When PtAl2 (platinum dialuminide) in Fm-3m (CaF2 prototype, tensile axis ∥ [221], all other σij = 0) is calculated with r2SCAN (remark: past the first instability in r2SCAN), the transverse strain ε⊥ orthogonal to [1-10] and the load under an applied tensile strain of 25% is -13.8 %, the transverse strain ε⊥ orthogonal to [1-10] and the load under an applied tensile strain of 27.5% is -13.6 %, the transverse strain ε⊥ orthogonal to [1-10] and the load under an applied tensile strain of 30% is -13.4 % and the transverse strain ε⊥ orthogonal to [1-10] and the load under an applied tensile strain of 32.5% is -12.8 %. When Ag (metallic silver) in Fm-3m (tensile axis ∥ [111], all other σij = 0) is calculated with r2SCAN (remark: past the first instability in r2SCAN), the transverse strain ε_[1-10] under an applied tensile strain of 22.5% is -3.4 %, the transverse strain ε_[1-10] under an applied tensile strain of 23.8% is -3.5 % and the transverse strain ε_[1-10] under an applied tensile strain of 25% is -3.6 %. We ran r2SCAN on NbN in Fm-3m (under a constant hydrostatic pressure of 4 GPa, in tension along [111], other stresses relaxed, stress and strain counted from the hydrostatic state) (remark: in r2SCAN the structure is unstable, or nearly so, even before it's strained) and found that its transverse strain ε⊥ orthogonal to [1-10] and the load under an applied tensile strain of 30% is -8.0 %, its transverse strain ε⊥ orthogonal to [1-10] and the load under an applied tensile strain of 32.5% is -8.3 %, its transverse strain ε⊥ orthogonal to [1-10] and the load under an applied tensile strain of 35% is -8.5 %, its transverse strain ε⊥ orthogonal to [1-10] and the load under an applied tensile strain of 37.5% is -8.6 %, its transverse strain ε⊥ orthogonal to [1-10] and the load under an applied tensile strain of 40% is -8.8 % and its transverse strain ε⊥ orthogonal to [1-10] and the load under an applied tensile strain of 42.5% is -8.9 %.